Simulation summary

- tetragonal Fe2Co (I4/mmm, #139), under 4 GPa: OFR2 electronic DOS in a window of about ±0.2 eV centered on the Fermi energy 0.480 states/eV per atom, mean Fermi speed 4.722 10⁵ m/s, spin polarization ratio near the Fermi energy -42.38 %, largest local spin magnetic moment μ_spin 2.661 Bohr magnetons
- triclinic In6Te3SeS2 (P1, #1): SevenNet-l3i5+D3(BJ) (machine-learned potential) enthalpy of formation -0.40 eV per atom